First-principles data

Ca2MgTaO5F in No. 7 / r2SCAN / total magnetic moment per atom 0.0 μB/atom
Lu2O2Se in No. 139 / r2SCAN+rVV10 / total magnetic moment per atom 0.0 μB/atom